{"compound": "FeGa₂Zr₆", "space_group": "P6̄2m", "system": "neutral Fe_Zr (14-fold site), 27-atom supercell, elemental reference states", "method": "DFT-PBEsol", "E_f [eV]": 1.21}
{"compound": "AsBiLa₄Se₂", "space_group": "P2/m", "system": "neutral Biᵢ, 32-atom supercell, elemental reference states", "method": "r2SCAN+SOC", "remark": "doubtful: it includes the strain energy of another functional's geometry", "E_f [eV]": 3.08}
{"compound": "Al₄Ge₂RhY", "space_group": "R3̄m", "system": "neutral Al_Ge, 32-atom supercell, elemental reference states", "method": "DFT (LDA)", "remark": "doubtful: it includes the strain energy of another functional's geometry", "E_f [eV]": 1.36}
{"compound": "Au₄In₄SbSn₃", "space_group": "P1", "system": "neutral v_Au (next to 5 In and 3 Sn), 36-atom supercell, elemental reference states", "method": "r2SCAN+SOC", "remark": "doubtful: it includes the strain energy of another functional's geometry", "E_f [eV]": 1.06}
{"compound": "Al₄As₃N", "space_group": "C2", "system": "neutral N_As (site 1 of 2), 48-atom supercell, elemental reference states", "method": "PET-OMAD-S (machine-learned potential)", "E_f [eV]": -1.57}
{"compound": "GaMg₂", "space_group": "R32", "system": "neutral v_Mg (next to 4 Ga and 8 Mg), 24-atom host supercell, Ga-rich regime", "method": "r2SCAN+D3(BJ)-ATM", "remark": "doubtful: it includes the strain energy of another functional's geometry", "E_f [eV]": 0.75}
{"compound": "Al₃As₅In₅P₃", "space_group": "Pm", "system": "neutral As_P (next to 4 In), 32-atom supercell, elemental reference states", "method": "AM05", "remark": "doubtful: it includes the strain energy of another functional's geometry", "E_f [eV]": 0.11}
{"compound": "BrCs₃H₂", "space_group": "P3̄m1", "system": "neutral v_Cs (next to 6 H), 24-atom supercell, elemental reference states", "method": "DFT-PBEsol", "E_f [eV]": 2.85}
{"compound": "Cd₅S₅TeZn", "space_group": "Cm", "system": "neutral v_S (site 5 of 5), 36-atom supercell, elemental reference states", "method": "r2SCAN+D3(BJ)+SOC", "remark": "doubtful: it includes the strain energy of another functional's geometry", "E_f [eV]": 3.27}
{"compound": "Cd₅Mg₂STe₆", "space_group": "Cm", "system": "neutral v_Cd (site 5 of 5), 28-atom supercell, elemental reference states", "method": "DFT-r2SCAN", "E_f [eV]": 3.29}
{"compound": "HfS₃SnTe", "space_group": "Cm", "system": "neutral v_Hf (5-fold site), 24-atom supercell, elemental reference states", "method": "SevenNet-0 (machine-learned potential)", "remark": "doubtful: it includes the strain energy of another functional's geometry", "E_f [eV]": 5.59}
{"compound": "SrCaZnPAs", "space_group": "Cmc21", "system": "neutral P vacancy, 30-atom cell, from the pure elements", "method": "PET-OMat-S+D3(BJ) (machine-learned potential)", "E_f [eV]": 3.19}
{"compound": "Mo₃SSe₇W", "space_group": "P3m1", "system": "neutral Mo_Se (site 3 of 7), 36-atom supercell, elemental reference states", "method": "PET-OMat-S (machine-learned potential)", "remark": "doubtful: it includes the strain energy of another functional's geometry", "E_f [eV]": 4.71}
{"compound": "Ir₃La₈SeTe₄", "space_group": "R3̄m", "system": "neutral Laᵢ, 32-atom supercell, elemental reference states", "method": "r2SCAN+rVV10+SOC", "remark": "doubtful: it includes the strain energy of another functional's geometry", "E_f [eV]": 2.31}
{"compound": "As₃B₄Ga₂Sb₃", "space_group": "P3m1", "system": "neutral v_As (next to 1 B), 36-atom supercell, elemental reference states", "method": "SevenNet-l3i5 (machine-learned potential)", "E_f [eV]": 1.34}
{"compound": "AlAsIn₅Sb₅", "space_group": "Cm", "system": "neutral In_Sb (site 4 of 5), 36-atom supercell, elemental reference states", "method": "DFT-PBEsol", "remark": "doubtful", "E_f [eV]": 1.48}